DFT results

At the rev-vdW-DF2 level, trigonal TaMoSe2Te2 (space group P3m1, No. 156) (+0.8% biaxial strain in the (0001) plane) shows an out-of-plane strain normal to (0001) of -0.315 %.
At the DFT (PBE) level, R8 Ge (space group R-3) (+3% biaxial strain in the (0001) plane) shows an out-of-plane strain normal to (0001) of -1.741 %.
According to DFT (PBE), trigonal CoCu (space group P3m1, No. 156) (-1.5% biaxial strain in the (0001) plane) has an out-of-plane strain normal to (0001) of 0.889 %.
At the PBE+D3(BJ) level, hexagonal MoWS4 (space group P-6m2, No. 187) (-2% biaxial strain in the (0001) plane) shows an out-of-plane strain normal to (0001) of 0.678 %.
According to rev-vdW-DF2, trigonal Ge2As2Te5 (space group P-3m1, No. 164) (+0.8% biaxial strain in the (0001) plane) has an out-of-plane strain normal to (0001) of -0.878 %.
According to DFT (PBEsol), rhombohedral GaAlO3 (space group R32, No. 155) (+0.5% biaxial strain in the (0001) plane) has an out-of-plane strain normal to (0001) of -0.317 %.
At the DFT (PBEsol) level, 39R-SiC (+3% biaxial strain in the (0001) plane) shows an out-of-plane strain normal to (0001) of -0.591 %.
At the DFT (PBEsol) level, delta-WN (space group P-6m2) (+1.5% biaxial strain in the (0001) plane) shows an out-of-plane strain normal to (0001) of -1.130 %.
At the DFT (PBEsol) level, alpha-Ga2O3 (space group R-3c) (+1.6% biaxial strain in the (0001) plane) shows an out-of-plane strain normal to (0001) of -1.197 %.
At the DFT (PBEsol) level, trigonal MgGeN2 (space group P3m1, No. 156) (-0.8% biaxial strain in the (0001) plane) shows an out-of-plane strain normal to (0001) of 0.383 %.
According to DFT (PBE), rhombohedral GaAl4As4Sb (space group R3m, No. 160) (-2.4% biaxial strain in the (0001) plane) has an out-of-plane strain normal to (0001) of 1.186 %.
At the DFT (PBEsol) level, trigonal Ga3Sb2As (space group P3m1, No. 156) (-1.5% biaxial strain in the (0001) plane) shows an out-of-plane strain normal to (0001) of 0.781 %.